Ca4Co3C5 (space group #2)
functional: DFT-r2SCAN
formation energy: -0.1 eV per atom

sodium niobate (NaNbO3) (space group #33)
functional: r²SCAN shifted to the HSE06 gap
refractive index at 589 nm (along a): 2.24
refractive index at 589 nm (along b): 2.26
refractive index at 589 nm (along c): 2.20

KBi(C2O4)2·5H2O (space group Fdd2)
functional: r²SCAN+rVV10
mean electron effective mass: 7.40 electron masses

ScHfCu2Al4 (space group Amm2)
functional: DFT-r2SCAN
shear modulus: 64.9 GPa
Young's modulus: 164 GPa
Poisson ratio: 0.27
density: 5.93 g/cm³
hydrostatic bulk modulus: 117 GPa
universal anisotropy index: 0.82

PtIn2 (space group C2/m)
functional: DFT-r2SCAN
reflectance (450 nm): 59 %
reflectance (550 nm): 58 %
reflectance (633 nm): 62 %
reflectance (650 nm): 62 %

BaSn2O3 (space group #15)
functional: DFT-r2SCAN
gap slope with pressure: -34.7 meV/GPa
calculated gap slope with log volume: 1.47 eV
calculated least direct gap slope with log volume: 1.68 eV
hydrostatic bulk modulus: 42.4 GPa

Na4CuAgP2 (space group #12)
functional: DFT-r2SCAN
electron density of states mass: 0.49 m_e
effective density of conduction states at 300 K: 8.5e+18 per cm³
distance to the next conduction band: 0.10 eV
hole mass: 0.73 m_e
hole density of states mass: 0.98 m_e
effective density of valence states at 300 K: 2.4e+19 per cm³

AcSI (space group #166)
functional: r²SCAN+rVV10
mean Bader charge (Ac): 2.08 e
mean Bader charge (S): -1.37 e
mean Bader charge (I): -0.72 e

FeNi3 (space group #59)
functional: DFT-r2SCAN
unscreened plasma energy of free electrons: 6.14 eV
least unscreened plasma energy over polarisations: 6.07 eV
plasmonic quality −ε1/ε2 at 633 nm: 0.15
sunlight absorbed by an opaque piece: 33 %
daylight through a 10 nm film: 12 %
width of hyperbolic range: 0.00 eV

calcium zinc oxysulfide (CaZnOS) (space group #29)
functional: DFT-r2SCAN
hole mass (along a): 0.60 m_e
hole mass (along b): 1.8 m_e
hole mass (along c): 1.8 m_e

HfZrNiRh (space group #216)
functional: DFT-r2SCAN
colour CIELAB (L*): 70
colour CIELAB (a*): 9
colour CIELAB (b*): 4
colour CIELAB (C*): 10

MgZr3C2 (space group #194)
functional: DFT-r2SCAN
elastic constant (C11): 263 GPa
elastic constant (C12): 87.9 GPa
elastic constant (C13): 41.5 GPa
elastic constant (C33): 188 GPa
elastic constant (C44): 14.4 GPa

LuOAt (space group #129)
functional: r²SCAN+rVV10
electron density of states mass: 3.0 m_e
effective density of conduction states at 300 K: 1.3e+20 per cm³
distance to the next conduction band: 0.00 eV
hole mass: 0.51 m_e
hole density of states mass: 3.2 m_e
effective density of valence states at 300 K: 1.5e+20 per cm³

MgRuIrSi (space group F-43m)
functional: DFT-r2SCAN
volume: 13 Å³ per atom

TiFeZn (space group I4mm)
functional: DFT-r2SCAN
mean Bader charge (Ti): 1.20 e
mean Bader charge (Fe): -0.66 e
mean Bader charge (Zn): -0.55 e

CaNi2Cu (space group #160)
functional: DFT-r2SCAN
mean Bader charge (Ca): 1.39 e
mean Bader charge (Ni): -0.48 e
mean Bader charge (Cu): -0.43 e

Na2Sn2S3 (space group #8)
functional: DFT-HSE06
calculated band gap: 1.9 eV

AuGe13Si17P (space group #6)
functional: DFT-r2SCAN
volume: 21 Å³ per atom

PbGdCuSe3 (space group Cmcm)
functional: r²SCAN+rVV10 shifted to the HSE06 gap
calculated onset above band gap: 0.15 eV
onset of direct absorption at 10 per μm: 2.77 eV
direct absorption at 589 nm: 0.00 per μm
efficiency of an ideal solar cell 0.5 μm thick by direct absorption: 17.2 %

rubidium ferrate (Rb2FeO4) (space group #62)
functional: r²SCAN+U
mean spins with what they induce (Fe): 2 μB

Sr2CoTaO6 (space group #12)
functional: r²SCAN+U
field gradient Vzz (Sr): -0.011 ×10²¹ V/m²
field gradient's asymmetry (Sr): 0.10
quadrupole coupling size (Sr): 0.084 MHz
highest NQR line (Sr): 0.014 MHz
field gradient Vzz (Co): 0.00 ×10²¹ V/m²

KLiPtCl6 (space group #149)
functional: r²SCAN+rVV10
volume: 26 Å³ per atom

TiNb2Rh9 (space group P4/mmm)
functional: DFT-r2SCAN
mean Bader basin volume (Ti): 9.0 Å³
mean Bader basin volume (Nb): 11.8 Å³
mean Bader basin volume (Rh): 15.4 Å³

Li8Ti4O11 (space group #1)
functional: r²SCAN+U
hole mass (at 18° from [1−10]): 2.5 m_e
hole mass (at 28° from [11−1]): 4.1 m_e
hole mass (at 19° from c): 10 m_e